Calculated properties

r2SCAN with HSE06 band edges gives a Ni interstitial defect (Ni_{i}) in cubic yttrium(III) oxide (Ia-3, cubic) (at the chemical-potential limit giving the lowest formation energy, Δμ(Ni) = 0 eV (elemental reference)) (remark: a lower state may be missing; not checked against measurements) an energy of formation for net charge +3 with the electron chemical potential at the VBM of -3.69 eV, an energy of formation for net charge +2 with the electron chemical potential at the VBM of -3.08 eV, an energy of formation for net charge +1 with the electron chemical potential at the VBM of -0.33 eV, an energy of formation for net charge 0 with the electron chemical potential at the VBM of 3.04 eV, an energy of formation for net charge -1 with the electron chemical potential at the VBM of 8.29 eV and an energy of formation for net charge -2 with the electron chemical potential at the VBM of 13.83 eV.
r2SCAN with HSE06 band edges + a polaron self-interaction correction gives substitutional Hf on the Ga site (Hf_{Ga}) in ordered Ga0.25Al0.75P (P-43m, cubic) (chemically ordered alloy, growth conditions giving the lowest formation energy, Δμ(Hf) = -1.82 eV, Δμ(Ga) = 0 eV with respect to elemental Hf and Ga) (remark: not checked against measurements) an energy of formation for net charge 0 with the electron chemical potential at the VBM of 2.75 eV.
r2SCAN with HSE06 band edges gives Gd on Ti's site in cubic SrTiO3 (Pm-3m) (in the growth that favours it most, with chemical potentials relative to the elements of -7.72 eV for Gd and -8.87 eV for Ti) (remark: the guest's 4f shell is frozen; not checked against measurements) an energy of formation for net charge +1 with the electron chemical potential at the VBM of 2.30 eV, an energy of formation for net charge -1 with the electron chemical potential at the VBM of 3.43 eV and an E_form (EF at midgap) of 1.77 eV.
r2SCAN with HSE06 band edges predicts that substitutional Re on the Ti site (Re_{Ti}) in rutile titania (under the most favourable growth conditions for the dopant, Δμ_Re = 0 eV and Δμ_Ti = -5.03 eV relative to the elemental phases) (remark: not checked against measurements) has an energy of formation for net charge +3 with the electron chemical potential at the VBM of -6.37 eV, an energy of formation for net charge +2 with the electron chemical potential at the VBM of -4.45 eV, an energy of formation for net charge +1 with the electron chemical potential at the VBM of -2.25 eV, an energy of formation for net charge 0 with the electron chemical potential at the VBM of -0.01 eV, an energy of formation for net charge -1 with the electron chemical potential at the VBM of 2.90 eV and an E_form (EF at midgap) of -1.30 eV.
r2SCAN with HSE06 band edges predicts that substitutional Au on the Mg site (Au_{Mg}) in ordered Mg0.5Zn0.5O (Pmc21, orthorhombic) (chemically ordered alloy, growth conditions giving the lowest formation energy, Δμ(Au) = 0 eV, Δμ(Mg) = -4.85 eV with respect to elemental Au and Mg) (remark: the host itself is unstable; the chemical potentials are unsure; not checked against measurements) has an energy of formation for net charge +1 with the electron chemical potential at the VBM of 1.42 eV, an energy of formation for net charge 0 with the electron chemical potential at the VBM of 2.70 eV, an energy of formation for net charge -1 with the electron chemical potential at the VBM of 4.88 eV, an energy of formation for net charge -2 with the electron chemical potential at the VBM of 9.71 eV and an E_form (EF at midgap) of 2.70 eV.
r2SCAN with HSE06 band edges predicts that Fe on Ta's site in ferroelectric LiTaO3 (R3c) (in the growth that favours it most, with chemical potentials relative to the elements of -2.65 eV for Fe and -8.51 eV for Ta) (remark: not checked against measurements) has an energy of formation for net charge +4 with the electron chemical potential at the VBM of -1.76 eV, an energy of formation for net charge +2 with the electron chemical potential at the VBM of 0.21 eV, an energy of formation for net charge +1 with the electron chemical potential at the VBM of 1.21 eV, an energy of formation for net charge 0 with the electron chemical potential at the VBM of 2.24 eV, an energy of formation for net charge -1 with the electron chemical potential at the VBM of 4.39 eV and an energy of formation for net charge -2 with the electron chemical potential at the VBM of 6.45 eV.
r2SCAN with HSE06 band edges predicts that substitutional Ca on the In site (Ca_{In}) in ordered In0.25Al0.75As (P-43m, cubic) (chemically ordered alloy, growth conditions giving the lowest formation energy, Δμ(Ca) = -2.56 eV, Δμ(In) = -0.74 eV with respect to elemental Ca and In) (remark: not checked against measurements) has an energy of formation for net charge -1 with the electron chemical potential at the VBM of 2.71 eV and an E_form (EF at midgap) of 1.63 eV.
r2SCAN+rVV10 with HSE06 band edges + a hydrogenic model with r2SCAN's band mass predicts that Gd on Ge's site in Ge4Se3S (P-1) (an ordered alloy, on the 2i site with 1 S + 2 Se neighbours at a mean 2.53 Å, with chemical potentials relative to the elements of 0 eV for Gd and 0 eV for Ge) (remark: not converged with the cell's size; the guest's 4f shell is frozen; not checked against measurements) has an energy of formation for net charge 0 with the electron chemical potential at the VBM of -3.18 eV.
r2SCAN with HSE06 band edges gives substitutional vanadium on the Al site in ordered Sc0.125Al0.875N (Cm, monoclinic) (ordered alloy, 2a site coordinated by 4 N at an average distance of 1.91 Å, under the growth conditions most favorable for this defect, Δμ_V = -0.57 eV and Δμ_Al = -1.12 eV relative to the elemental phases) (remark: the host itself is unstable; the chemical potentials are unsure; not checked against measurements) an energy of formation for net charge +2 with the electron chemical potential at the VBM of -3.37 eV, an energy of formation for net charge +1 with the electron chemical potential at the VBM of -1.55 eV, an energy of formation for net charge 0 with the electron chemical potential at the VBM of 1.21 eV, an energy of formation for net charge -1 with the electron chemical potential at the VBM of 5.55 eV, an energy of formation for net charge -2 with the electron chemical potential at the VBM of 10.70 eV and an E_form (EF at midgap) of 1.12 eV.
r2SCAN+rVV10 with HSE06 band edges gives a Pt interstitial defect (Pt_{i}) in 3R-molybdenum(IV) sulfide (at the chemical-potential limit giving the lowest formation energy, Δμ(Pt) = -0.09 eV (elemental reference)) (remark: not converged with the cell's size; a lower state may be missing; not checked against measurements) an energy of formation for net charge +1 with the electron chemical potential at the VBM of 1.97 eV.
r2SCAN with HSE06 band edges gives substitutional Li on the Zr site (Li_{Zr}) in ZrSiO4 (zirconium orthosilicate) (I41/amd, tetragonal) (under the most favourable growth conditions for the dopant, Δμ_Li = -3.11 eV and Δμ_Zr = -9.26 eV relative to the elemental phases) (remark: an unsure finite-size correction; not checked against measurements) an energy of formation for net charge -3 with the electron chemical potential at the VBM of 11.73 eV.
r2SCAN with HSE06 band edges predicts that substitutional vanadium on the Mg site in magnesium aluminum oxide spinel (under the most favourable growth conditions for the dopant, Δμ_V = -0.04 eV and Δμ_Mg = -1.62 eV relative to the elemental phases) (remark: not checked against measurements) has an energy of formation for net charge +2 with the electron chemical potential at the VBM of -6.10 eV, an energy of formation for net charge +1 with the electron chemical potential at the VBM of -3.68 eV, an energy of formation for net charge 0 with the electron chemical potential at the VBM of 1.55 eV, an energy of formation for net charge -1 with the electron chemical potential at the VBM of 8.72 eV and an E_form (EF at midgap) of -0.08 eV.